Calculated properties

VPbO$_3$ [P4mm], neutral O-site vacancy (2-fold site), 30-atom cell
functional: PBEsol
density of electronic states g(E) within roughly 0.4 eV on either side of the Fermi level: 0.408 states/eV per atom
degree of spin polarisation around E$_F$: 87.50 %
net spin magnetization integrated over the cell: 6 μB
largest atomic spin magnetic moment: 0.739 μB

CoFeSi$_4$ [R$\bar{3}$m], neutral Fe-site vacancy, 24-atom cell
functional: r2SCAN
density of electronic states g(E) within roughly 0.4 eV on either side of the Fermi level: 0.447 states/eV per atom

Ge$_2$SbAuTe$_5$ [P3m1]
functional: optB88-vdW
density of electronic states g(E) within roughly 0.4 eV on either side of the Fermi level: 0.516 states/eV per atom

Ge3C2 [Cm], B substituting for C (site 3 of 4), 25% B
functional: PBE
density of electronic states g(E) within roughly 0.4 eV on either side of the Fermi level: 0.123 states/eV per atom

Y$_3$Si$_2$I [P$\bar{3}$m1], P replacing Si, 1 in 8
functional: PBEsol
density of electronic states g(E) within roughly 0.4 eV on either side of the Fermi level: 0.296 states/eV per atom

Bi$_2$SbSe$_3$ [P$\bar{3}$m1]
functional: MS2
density of electronic states g(E) within roughly 0.4 eV on either side of the Fermi level: 0.514 states/eV per atom

Sn$_2$Si$_4$C$_5$Ge [Pm]
functional: LDA
density of electronic states g(E) within roughly 0.4 eV on either side of the Fermi level: 0.092 states/eV per atom

ordered TiSeS$_{0.5}$Te$_{0.5}$ [P3m1]
functional: LDA
density of electronic states g(E) within roughly 0.4 eV on either side of the Fermi level: 0.622 states/eV per atom
mixing enthalpy with respect to P3m1 Ti$_2$Se$_3$Te and P3m1 Ti$_2$S$_3$Te: 4.795 meV atom⁻¹